Calculated properties

* Mg2Zr2Zn, (001)-oriented film, about 10 Å thick (on the ordered crystal's own axes), with Cd for the outermost Mg: optB88-vdW work function 3.87 eV
* orthorhombic Cu2HgSiS2Se2(110) slab (Fmm2), 8.3 Å film: PBEsol surface energy γ 0.56 J/m^2
* trigonal HfV3Al2C2 (P3m1), Ti replacing vanadium (Ti_{V}) (site 3 of 3), 1 in 12: HSE06 electronic DOS in a window of about ±0.4 eV centered on the Fermi energy 0.373 states/eV per atom
* monoclinic Ti3CuAl2 (P2/m), Ni replacing Cu (NiCu), 1 in 4: LDA (remark: doubtful: it includes the strain energy of another functional's geometry) energy of substitution -0.29 eV
* CaY2Cu (P4/mmm): OFR2 (remark: doubtful: it includes the strain energy of another functional's geometry) formation energy from the elements -0.04 eV/atom
* trigonal Mg3MnN3 (P3), neutral Mg on the Mn site (MgMn), 42-atom cell, from the pure elements: PBEsol formation enthalpy 1.07 eV
* Sc6CrTe2 (P-62m), I substituting for Te, 1 in 6: PET-OMAD-S (machine-learned potential) energy of substitution 1.11 eV
* hexagonal HfIrIn(10-10) slab (P-62m), 15.5 Å film: r2SCAN work function 4.24 eV
* tetragonal MoMnFeAl (P4mm), Cu replacing Mn (CuMn), 1 in 8: HSE06 electronic DOS in a window of about ±0.4 eV centered on the Fermi energy 0.233 states/eV per atom
* rhombohedral Sc4RhNi2 (R-3m): HSE06 (remark: doubtful: it includes the strain energy of another functional's geometry) formation energy from the elements -0.64 eV/atom
* tetragonal V5Se4 (I4/m): PBEsol cell volume per atom 15.3 A^3/atom
* tetragonal Mg2Si(100) slab (P4/nmm), 8.3 Å film: mBEEF (remark: doubtful: it includes the strain energy of another functional's geometry) surface energy γ 0.71 J/m^2
* trigonal IrCo4Ni3 (P3m1): r2SCAN cell volume per atom 11.3 A^3/atom
* cubic MnAl(110) slab (Pm-3m), 14.4 Å film: HSE12s electronic DOS in a window of about ±0.2 eV centered on the Fermi energy 0.248 states/eV per atom, DOS spin polarization near E_F -43.18 %, highest spin magnetic moment among all atomic sites 4.330 μ_B
* Ag2Sn (P-62m), Zn substituting for Ag (13-fold site), 1 in 18: PBEsol energy of substitution 0.39 eV
* hexagonal BaGa3(10-11) slab (P63/mmc), 10.9 Å film: r2SCAN surface energy γ 0.56 J/m^2